DFT results

LAK on r2SCAN geometries run on low-density a-InGaZnO4 model with ρ = 5.53 g·cm⁻³, Zn atom (bonded to 5 O; 3.61 Å from the defect) at an O vacancy holding one H (charge +1; as H on metal; the missing O was bonded to 2 In, 1 Ga and 1 Zn; nearest metals Ga at 1.8 Å, In at 2.2 Å, In at 2.6 Å, Zn at 3.6 Å and Zn at 3.7 Å) (remark: such values missed their lab check; a learned potential made the glass; includes a lasting rearrangement of the glass) finished: quadrupole coupling C_Q of ⁶⁷Zn = -18.4 MHz
r2SCAN on r2SCAN+rVV10 geometries run on adsorbate-free Mo(110), surface Mo atom (bonded to 10 Mo, and to O and Cl of the adsorbate; 0.2 Å above the adsorbate-free surface's top heavy atom) beside intact adsorbed MoO2Cl2, at a coverage of 0.89/nm² (remark: partly dissociated, with a bond stretched by over 18%; at best metastable, as a reacted form is lower) finished: Bader charge of Mo (ground state) = 0.42 e, Bader charge of Mo (with the core hole, counting its charge) = -0.01 e
DFT-LDA run on layered hexagonal GaN doped with 8.33 cat% La, held flat, epitaxially strained to the (0001) plane of the wurtzite phase at -3% biaxial strain, single Ga44La4N48 SQS (remark: not checked against measurements) finished: lattice constant a = 3.126 Å, lattice constant c = 5.944 Å
r2SCAN + transition-state theory with a kT/h prefactor run on a regular N atom near the interface of nitrided SiO2 on the polar faces of 4H-SiC, 1.1 Å into the amorphous SiO2 from interface 1, the Si face, (0001), of 4H-SiC against nitrided SiO2, total charge +1, reaction: H in a bond of the channel → H on the interface's N (remark: one path at one site in one model; not checked against measurements) finished: log10 of the zero-point-corrected forward rate per second (at 125 °C) = 8.4, log10 of the zero-point-corrected forward rate per second (at 400 °C) = 10.5
HSE06 on r2SCAN geometries run on amorphous indium gallium oxide with an atomic In:Ga ratio of 3:1, In atom (bonded to 5 O at 2.13 to 2.20 Å), melt-quench model no. 1, without defects (remark: such values missed their lab check, which had only other elements; a learned potential made the glass) finished: quadrupole coupling C_Q of ¹¹⁵In = 170 MHz
DD-r2SCAN run on Ge-I, interstitial vanadium, in the most stable geometry along its diffusion pathway (remark: the same calculation in r2SCAN missed its lab check) finished: lowest principal value of the elastic dipole (positive if it expands the crystal) (charge +1, Fermi level at the valence band top) = 4.8 eV, middle principal value of the elastic dipole (positive if it expands the crystal) (charge +1, Fermi level at the valence band top) = 6.1 eV, highest principal value of the elastic dipole (positive if it expands the crystal) (charge +1, Fermi level at the valence band top) = 6.1 eV
DD-RSH-CAM run on α-Al2O3 (R-3c), Re on Al's site finished: zero phonon line (hole capture at charge 0) = 5.97 eV, relaxation energy (hole capture at charge 0) = 1.12 eV, mean phonon energy (hole capture at charge 0) = 96 meV, lower bound on the Huang Rhys factor (hole capture at charge 0) = 11.6, classical barrier to nonradiative capture (hole capture at charge 0) = 5.27 eV, emission peak if radiative (hole capture at charge 0) = 4.85 eV
RPBE//rev-vdW-DF2 run on the reaction Al(CH3CH(CH2)CH3)3* + TiCl4* → Al(CH3CH(CH2)CH3)3Cl* + TiCl3* on Al-terminated Al3Ti(110) (remark: the saddle is only one stage's, and another may be higher; DFT didn't follow the whole path) finished: activation barrier from the separately adsorbed reactants = 1.11 eV
HSE06 on r2SCAN+rVV10 geometries run on polar orthorhombic (Pca21) Hf0.5Zr0.5O2 with Ga on 12.5% of the cation sites and Ta on 12.5% of the cation sites, no applied stress, Hf12Zr12Ga4Ta4O64 quasirandom supercell (one configuration), homogeneous reversal via polar-spacer layer interchange (remark: another path to the same state is lower) finished: calculated band gap (at the transition state) = 5.48 eV
transition-state theory on r2SCAN+rVV10 run on a-Si3N4 with 4.3 NH2/nm² and 4.3 NH/nm², reaction N-[C4H8O]* + Hf(NEtMe)4 → N-Hf(NEtMe)3* + [C4H8O]NEtMe* (Hf(NEtMe)4 = tetrakis(ethylmethylamido)hafnium) at a full inhibitor layer of butanal (bound by butanal → C4H8O*; 0.9 per nm²), 1.16 nm² surface unit cell, gas-phase pressure of 10 Pa (remark: not checked against measurements; an unconfirmed saddle; crowded by its periodic images; its edge-sharing tetrahedra may be unusually reactive; one patch of a glass that a learned potential made; the slab has a lower form; with estimated vibrations) finished: log10 of the prefactor of the reaction from the adsorbed state in s⁻¹ (250 °C) = 11.1, log10 of the rate constant of the reaction from the adsorbed state in s⁻¹ (250 °C) = -13.8
r2SCAN meta-GGA run on TlCu2Te2 (No. 139), r2SCAN-relaxed structure finished: product ρλ of resistivity and mean free path (constant mean free path, along a) = 18.5 ×10⁻¹⁶ Ω m², product ρλ of resistivity and mean free path (constant mean free path, along c) = 96.0 ×10⁻¹⁶ Ω m², product ρλ of resistivity and mean free path (constant mean free path, from the conductivity's mean over directions) = 25.4 ×10⁻¹⁶ Ω m²
LAK on r2SCAN geometries run on I-substituted ZnO (P63mc, O-site dopant fraction 2.78%, dopant concentration 1.2×10²¹ cm⁻³), regularly spaced neutral dopants, constrained to the pristine r2SCAN cell, no SO coupling (remark: the same calculation in HSE06 missed its lab check) finished: Fermi level above the valence band edge = 2.659 eV, rise of the absorption edge = 1.333 eV, optical effective mass of the electrons = 0.466 m_e, unscreened plasma energy = 1.86 eV